First-principles data

compound & symmetry & method & shear modulus [GPa] & Young's modulus [GPa] & Poisson ratio & density [g/cm³] & hydrostatic bulk modulus [GPa] & universal anisotropy index \\
\hline
AgSnYb & P$\bar{6}$m2, no. 187 & DFT-r2SCAN & 37.6 & 93.8 & 0.25 & 9.30 & 58.8 & 0.21 \\
UB2C & Pmma & DFT-r2SCAN & 153 & 360 & 0.17 & 10.2 & 181 & 0.30 \\